Q: What does r2SCAN meta-GGA give for Bᵢ⁰ in BaRu₂BP [I4mm] (25-site supercell, all Δμ = 0 relative to the elemental phases)?
A: The defect formation energy is 2.0 eV.

Q: What does r2SCAN+rVV10 give for Oᵢ⁰ in Nb₂Rh₃Ni₃ [Pmmm] (32-site supercell, all Δμ = 0 relative to the elemental phases)?
A: The defect formation energy is 2.7 eV.

Task: estimate the MS1 result for V(Si)⁰ (site 2 of 3) in Fe₄AlSi₃ [P4/mmm] (32-site supercell, all Δμ = 0 relative to the elemental phases) (remark: doubtful: it includes the strain energy of another functional's geometry).
Answer: defect formation energy 4.5 eV

Q: What does DFT (PBEsol) give for V(W)⁰ in ordered W₀.₁₂₅Mo₀.₈₇₅ [R-3m] (supercell size: 32 atoms, chemical potential limit: Mo-rich)?
A: The defect formation energy is 3.0 eV.

Q: What does DFT (PBEsol) give for Ptᵢ⁰ in Mg₁₂PtIn₃ [P4/mmm] (32-site supercell, all Δμ = 0 relative to the elemental phases)?
A: The defect formation energy is -0.5 eV.

Task: estimate the r2SCAN+D4 result for Liᵢ⁰ in Li₂MgCdBi₂ [P-4m2] (24-site supercell, all Δμ = 0 relative to the elemental phases) (remark: doubtful).
Answer: defect formation energy 0.2 eV

Q: What does MACE-MPA-0 (machine-learned potential) give for V(Au)⁰ (site 1 of 2) in AuGaTe₂ [P1] (32-site supercell, all Δμ = 0 relative to the elemental phases) (remark: doubtful: it includes the strain energy of another functional's geometry)?
A: The defect formation energy is 0.2 eV.

Task: estimate the r2SCAN meta-GGA result for Nbᵢ⁰ in Lu₂AlNbO₇ [Cm] (33-site supercell, all Δμ = 0 relative to the elemental phases).
Answer: defect formation energy 4.0 eV

Q: What does optB86b-vdW give for Coᵢ⁰ in CoAl₅ [I4/mcm] (supercell size: 24 atoms, chemical potential limit: Al-rich) (remark: doubtful: it includes the strain energy of another functional's geometry)?
A: The defect formation energy is 1.0 eV.

Task: estimate the HSE06 hybrid DFT result for V(Ba)⁰ in BaTeI [C2/m] (30-site supercell, all Δμ = 0 relative to the elemental phases) (remark: doubtful: it includes the strain energy of another functional's geometry).
Answer: defect formation energy 5.4 eV

Task: estimate the DFT (PBEsol) result for V(Ta)⁰ (14-fold site) in Ta₃Nb₄Fe [P4/mmm] (32-site supercell, all Δμ = 0 relative to the elemental phases).
Answer: defect formation energy 3.0 eV

Q: What does r2SCAN+rVV10 give for V(Br)⁰ (site 1 of 3) in Li₃Tl₂Br₅ [C2/m] (30-site supercell, all Δμ = 0 relative to the elemental phases) (remark: doubtful: it includes the strain energy of another functional's geometry)?
A: The defect formation energy is 4.1 eV.

Q: What does r2SCAN meta-GGA give for Se(Cr)⁰ (site 1 of 3) in pseudo-hollandite TlCr₅Se₈ (28-site supercell, all Δμ = 0 relative to the elemental phases)?
A: The defect formation energy is 3.6 eV.

Q: What does MACE-MPA-0+D3(BJ) (machine-learned potential) give for V(P)⁰ (site 2 of 2) in Al₇P₂As₃Sb₂ [R3m] (56-site supercell, all Δμ = 0 relative to the elemental phases)?
A: The defect formation energy is 2.7 eV.

Task: estimate the r2SCAN+SOC result for Scᵢ⁰ in Sc₆Sb₂As₃Te [C2/m] (36-site supercell, all Δμ = 0 relative to the elemental phases) (remark: doubtful: it includes the strain energy of another functional's geometry).
Answer: defect formation energy 3.3 eV

Task: estimate the DFT (PBEsol) result for Hᵢ⁰ in SrLa₂Ag₂Al₇ [C2/m] (36-site supercell, all Δμ = 0 relative to the elemental phases).
Answer: defect formation energy -0.1 eV

Task: estimate the HSE06 hybrid DFT result for Ga(Y)⁰ in Y₂IrNi₃Ga₄ [P-4m2] (30-site supercell, all Δμ = 0 relative to the elemental phases) (remark: doubtful: it includes the strain energy of another functional's geometry).
Answer: defect formation energy 2.9 eV

Q: What does r2SCAN meta-GGA give for Hf(In)⁰ (next to 4 Hf, 2 In and 6 Ti) in Hf₂Ti₄In₃ [C2/m] (27-site supercell, all Δμ = 0 relative to the elemental phases)?
A: The defect formation energy is 1.0 eV.

Task: estimate the DFT (PBEsol) result for V(Au)⁰ in Y₄Rh₃Au [P4/mmm] (32-site supercell, all Δμ = 0 relative to the elemental phases).
Answer: defect formation energy 1.9 eV

Task: estimate the r2SCAN+D3(BJ)-ATM result for V(Zn)⁰ (site 4 of 8) in ordered ZnSe₀.₅Te₀.₅ [P3m1] (48-site supercell, all Δμ = 0 relative to the elemental phases) (remark: doubtful: it includes the strain energy of another functional's geometry).
Answer: defect formation energy 3.5 eV

Q: What does r2SCAN+D3(BJ)-ATM give for V(Ca)⁰ in CaSiF₆ [R-3] (32-site supercell, all Δμ = 0 relative to the elemental phases)?
A: The defect formation energy is 15.7 eV.

Task: estimate the PET-OMat-S (machine-learned potential) result for a neutral Te vacancy (next to 2 Nb and 3 Te) in a sheet of NbGeTe4 (36-atom cell, from the pure elements) (remark: doubtful: the cells may differ in a second way, such as a distortion that only some of them made, so their differences needn't come from the stated change).
Answer: defect formation energy 0.4 eV

Q: What does PET-OMAD-S (machine-learned potential) give for Tiᵢ⁰ in Ti₄C₂AsSe [P-6m2] (32-site supercell, all Δμ = 0 relative to the elemental phases)?
A: The defect formation energy is 3.5 eV.

Task: estimate the HSE06 hybrid DFT result for Nb(Mo)⁰ in NbVMo₈Si₆ [C2] (32-site supercell, all Δμ = 0 relative to the elemental phases) (remark: doubtful: it includes the strain energy of another functional's geometry).
Answer: defect formation energy -0.7 eV